Calculations on an isolated slab with 6 metal-atom layers built from bulk ferroelectric Pca21 HfO2 in the (001) orientation (biaxially strained by +1.5%, positive and negative faces capped with OH⁻ and H⁺ respectively, 1 of each per 27 Å² cell, polar axis [001]) with LDA on r²SCAN+rVV10 geometries (remark: not checked against measurements; rough, as the bare film leaves this phase) yield an energy change from the bare film (per pair of charges put on the faces, taking up H2O, negative if favorable) of -1.538 eV.

Calculations on an isolated slab with 8 metal-atom layers built from bulk ferroelectric Pca21 ZrO2 in the (011) orientation (polar axis c, with 1 × (O added as a peroxide) on each face per 38 Å² cell, faces named by its polarization as cut) with r²SCAN+rVV10 (remark: not checked against measurements; the film left that phase as it relaxed, and what it became depends on the search; rough, as the bare film leaves this phase) yield an energy change from the bare film (per O added as a peroxide, taking up O2, negative if favorable) of 0.082 eV.

With HSE06 on r²SCAN+rVV10 geometries, we obtain for a T-phase (P42/nmc) Hf0.5Zr0.5O2 (100) film with 8 layers of metal ions and vacuum on both sides (indices based on a 3.6 × 3.6 × 5.2 Å unit cell, alternating Hf/Zr layers, 1 NH substituted for O per 37 Å² on each side) (remark: not checked against measurements; the film left that phase as it relaxed, and what it became depends on the search; rough, as the bare film leaves this phase) an energy change from the bare film (per O replaced by NH, taking up NH3 and giving off H2O, negative if favorable) of 1.148 eV.